Calculated properties

Compound	Case	Method	Remark	⁷¹Ga quadrupole coupling constant (C_Q) [MHz]	Electric field gradient asymmetry parameter
a-InGaZnO4	Ga atom (bonded to 4 O; 3.88 Å from the defect) at an O vacancy holding one H (charge -1; as H on metal; the missing O was bonded to 3 In and 1 Zn; nearest metals Zn at 1.5 Å, Zn at 1.7 Å, Zn at 1.8 Å, Zn at 2.4 Å and Zn at 3.2 Å)	r2SCAN	such values missed their lab check; a learned potential made the glass; metals trap two of the electrons, and in HSE06 such forms are almost never as stable as charge +1; includes a lasting rearrangement of the glass	-9.4	0.43